DFT results

Compound	Case	Functional	Remark	ΔE_seg for the most stable segregation site, bulk W substitutional reference (negative = attractive) [eV]
S at the Σ5 (310)[001] symmetric tilt grain boundary in bcc W	one solute atom per 0.79 nm²	RPBE	the same calculation in r2SCAN missed its lab check	-2.58